With optB88-vdW//rev-vdW-DF2, we obtain for CH3C(O)2CHC(CH3)O(ads) on Ir(111) (remark: the same calculation in rev-vdW-DF2 missed its lab check) an energy of formation from CH4(g), H2O(g) and H2(g) of 4.64 eV.